rSCAN run on Pt3ZnO6 (#65) (remark: doubtful) finished: harmonic average of the effective mass of holes over crystal directions = 0.831 m_e
DFT-PBEsol run on TiSnSi2O8 (P3), at 4 GPa finished: harmonic average of the effective mass of holes over crystal directions = 2.601 m_e
DFT-PBE run on InSc3N4 (#25), (001)-plane biaxial strain: +3%, cell clamped out of plane finished: harmonic average of the effective mass of holes over crystal directions = 0.388 m_e, energy difference ΔE with respect to the unstrained lattice = 24.66 meV atom⁻¹, mean in-plane stress (negative in compression) = 8.849 GPa
GLLB-SC run on YAl3O6 (#146), uniaxially strained by +1.6% along [0001] (remark: doubtful) finished: harmonic average of the effective mass of holes over crystal directions = 2.303 m_e
PBE+U run on InCu7O4 (#10), (100) biaxial strain, ε = +3% finished: harmonic average of the effective mass of holes over crystal directions = 0.859 m_e
DFT-PBEsol run on TaNbO5 (I4mm) (remark: doubtful) finished: harmonic average of the effective mass of holes over crystal directions = 1.459 m_e
SCAN run on In3YAl2N6 (#8) finished: harmonic average of the effective mass of holes over crystal directions = 1.305 m_e
DFT (LDA) run on In2SeS (#160) finished: harmonic average of the effective mass of holes over crystal directions = 0.129 m_e, Hill shear modulus = 16.72 GPa, Hill-averaged Young's modulus = 42.73 GPa, C11 = 78.04 GPa, C12 = 26.24 GPa
DFT-PBE run on AgHgAsS3 (Cc) finished: harmonic average of the effective mass of holes over crystal directions = 1.159 m_e
DFT-PBEsol run on Ta3VN4O4 (Cm), on the lattice of Ta3NbN4O4 (remark: doubtful) finished: harmonic average of the effective mass of holes over crystal directions = 1.513 m_e
PW91 run on BaFCl (#129) finished: harmonic average of the effective mass of holes over crystal directions = 1.476 m_e
DFT-r2SCAN run on Sc2InAl2N5 (I4/mmm), -1% uniaxial strain along [001] finished: harmonic average of the effective mass of holes over crystal directions = 0.385 m_e
DFT-r2SCAN run on Zn5STe4 (#160) finished: harmonic average of the effective mass of holes over crystal directions = 0.256 m_e
optB88-vdW run on Zn5S4Se (#119), (001) biaxial strain, ε = -1.2% finished: harmonic average of the effective mass of holes over crystal directions = 0.366 m_e, energy difference ΔE with respect to the unstrained lattice = 1.618 meV atom⁻¹, mean in-plane stress (negative in compression) = -0.917 GPa
rSCAN run on YSc2N3 (#164) finished: harmonic average of the effective mass of holes over crystal directions = 0.360 m_e
DFT-PBEsol run on SnSi2O6 (#5), uniaxial strain ∥ [001]: +2%, transverse dimensions constant (remark: doubtful) finished: harmonic average of the effective mass of holes over crystal directions = 3.284 m_e
vdW-DF2 run on K2ZnF2Cl2 (#139) finished: harmonic average of the effective mass of holes over crystal directions = 1.242 m_e
DFT-r2SCAN run on InGaAlP3 (#8) finished: harmonic average of the effective mass of holes over crystal directions = 0.291 m_e
TPSS run on Mg2HfTiO6 (#225) (remark: doubtful) finished: harmonic average of the effective mass of holes over crystal directions = 1.493 m_e
rev-vdW-DF2 run on Ge2BiGaS5 (P3m1) finished: harmonic average of the effective mass of holes over crystal directions = 0.505 m_e
DFT-r2SCAN run on GeSi2 (P3m1), -1% uniaxial strain along [0001] finished: harmonic average of the effective mass of holes over crystal directions = 0.190 m_e, energy difference ΔE with respect to the unstrained lattice = 1.201 meV atom⁻¹, tension-positive uniaxial stress = -1.843 GPa
r2SCAN+D3(BJ) run on ScHO2 (#36), at 2 GPa (remark: doubtful) finished: harmonic average of the effective mass of holes over crystal directions = 1.066 m_e
DFT-PBE run on SrGaAlTe4 (I222) finished: harmonic average of the effective mass of holes over crystal directions = 0.292 m_e
DFT-PBE run on Y2TaNbO8 (C2), -1.2% biaxial strain in the (010) plane finished: harmonic average of the effective mass of holes over crystal directions = 1.865 m_e